Computed values

1. Ca₂Zn₃Al (Cm, monoclinic): r2SCAN electrical resistivity at 300 K 22.0 uOhm cm
2. Ba₃RaF₈ (Pm3̄m, cubic): PET-MAD-S 1.6+D3(BJ) (machine-learned potential) speed of sound (shear waves, polycrystal) 2.223 km/s, θ_D from the mean sound velocity 272.0 K
3. In2AlGa3Sb6 (P1): r2SCAN directionally averaged hole effective mass (harmonic mean) 0.069 m_e
4. ordered Zr₀.₅Hf₀.₅Zn₂ (F4̄3m, cubic): r2SCAN (remark: without LO-TO splitting) maximum zone-center phonon frequency (no LO-TO splitting) 275 cm⁻¹
5. ordered HgTeSe₁.₅S₀.₅ (Cm, monoclinic): r²SCAN+D3(BJ) maximum phonon frequency at Γ (simulation cell) 305.6 cm⁻¹
6. MgCa₂F₆ (P3̄1m, trigonal), +1.5% [0001] uniaxial strain: PBEsol softest optical mode frequency at q = 0 (negative if unstable) -58.13 cm⁻¹, ⟨ε_∞⟩ 2.178, directionally averaged long-wavelength refractive index 1.476, Δn (n_e − n_o) -0.043
7. CuHg₂GaSe₄ (I4̄, tetragonal): r²SCAN+rVV10 (remark: doubtful: it includes the strain energy of another functional's geometry) heat of formation -0.39 eV atom⁻¹
8. Lu3GeSe2 (Immm): optB88-vdW DOS within ~0.2 eV of E_F 0.271 states/eV per atom
9. Al₂TeSe₄ (I4/m, tetragonal), -3% [110] uniaxial strain: PBEsol+D3(BJ) energy difference ΔE with respect to the unstrained lattice 4.097 meV per atom, uniaxial tensile stress (negative in compression) -1.889 GPa
10. InAl5N4As2 (R3), +1.6% biaxial strain in the (0001) plane: r2SCAN calculated min. direct gap 1.901 eV
11. Ga₅AlPBi₅ (P3m1, trigonal): HISS+SOC calculated bandgap energy 0.00 eV
12. Ca₃W₂O₉ (R3̄m, rhombohedral): PET-MAD-S 1.6+D3(BJ) (machine-learned potential) (remark: without LO-TO splitting) maximum zone-center phonon frequency (no LO-TO splitting) 943 cm⁻¹
13. CdI2-type VI₂, +3% [11̄00] uniaxial strain, lateral dimensions fixed: r²SCAN+D3(BJ) largest single-site spin moment (m_max) 2.826 Bohr magnetons, energy difference ΔE with respect to the unstrained lattice 5.474 meV per atom, uniaxial tensile stress (negative in compression) 1.767 GPa
14. TaNb₂V₂ (Cm, monoclinic): r²SCAN+SOC volume 16.2 Å³ per atom
15. ordered InSeBr₀.₅I₀.₅ (Cm, monoclinic): HSE06+D3 calculated min. direct gap 2.332 eV
16. CaZnGa₃ (I4̄m2, tetragonal): HSE06 (remark: without LO-TO splitting) maximum zone-center phonon frequency (no LO-TO splitting) 245 cm⁻¹
17. BaSiCl₆ (Fm3̄m, cubic): MS-PBEl volume 37.4 Å³ per atom
18. VTiCN (P4/nmm, tetragonal): HSE06 calculated bandgap energy 0.00 eV
19. ZrSnPtS6 (P3m1), +2.25% shear strain between [11-20] and [1-100]: PET-MAD-S 1.6+D3(BJ) (machine-learned potential) softest optical mode frequency at q = 0 (negative if unstable) 27.58 cm⁻¹
20. Pt4TeS3Se4 (Cm): rVV10 DOS within ~0.4 eV of E_F 0.268 states/eV per atom, polycrystalline shear modulus in the Voigt-Reuss-Hill approximation 31.01 GPa, E_Hill 77.53 GPa, maximum phonon frequency at Γ (simulation cell) 298.7 cm⁻¹, enthalpy of mixing ΔH_mix from the P2/m end members PtSSe and PtTeSe 11.70 meV per atom, ν (Hill average) 0.250
21. Ag₂Si (Immm, orthorhombic): r2SCAN DOS within ~0.2 eV of E_F 0.264 states/eV per atom, average Fermi velocity 9.562 10⁵ m/s
22. ordered Ba₀.₅Sr₀.₅AgAs (P3̄m1, trigonal): r2SCAN volume 26.3 Å³ per atom
23. SrCaI4 (P2/m), +1% biaxial strain in the (100) plane: LDA calculated bandgap energy 3.46 eV
24. ordered TlCd₀.₅Zn₀.₅F₃ (P4/mmm, tetragonal), (001) plane strained biaxially by +1.2%: optB88-vdW calculated min. direct gap 3.866 eV
25. AuMg5 (P-62m): HSE06 DOS within ~0.2 eV of E_F 0.225 states/eV per atom
26. YRh₂GeAs (I4mm, tetragonal): HSE06 (remark: without LO-TO splitting) maximum zone-center phonon frequency (no LO-TO splitting) 296 cm⁻¹
27. AlSe (R3̄m, rhombohedral): LDA calculated bandgap energy 0.95 eV
28. In₂AlBSb₄ (Amm2, orthorhombic): r2SCAN DOS within ~0.2 eV of E_F 0.042 states/eV per atom
29. SnPbGe₃Si₃ (Pm, monoclinic), (001) plane strained biaxially by -0.8%: WC volume 24.7 Å³ per atom
30. Zr₂N (P3̄1m, trigonal), in the unit cell of Zr₂O: r2SCAN electrical resistivity at 300 K 122.0 uOhm cm
31. CdAt₂ (P4₂/nmc, tetragonal): HSEsol calculated bandgap energy 2.02 eV
32. Ta4Pd3Pt3 (Cmmm): vdW-DF2 calculated bandgap energy 0.00 eV